DFT results

formula & functional & shortest bond from adsorbate B to surface Ni [Å] & shortest bond from adsorbate H to surface Ni [Å] & shortest bond from adsorbate N to surface Ni [Å] & B-H bond length within the adsorbate [Å] & B-N bond length within the adsorbate [Å] & longest N-C bond length within the adsorbate [Å] \\
\hline
BHN(C(CH₃)(NCH₃))(CH₃) adsorbed on the Ni(111) surface & rev-vdW-DF2 & 1.99 & 1.56 & 1.96 & 1.38 & 1.46 & 1.47 \\